Simulation summary

Q: What does optB88-vdW//rev-vdW-DF2 give for cubic Ti2C (remark: not checked against measurements)?
A: The harmonic formation enthalpy at 298 K is -0.711 eV atom⁻¹.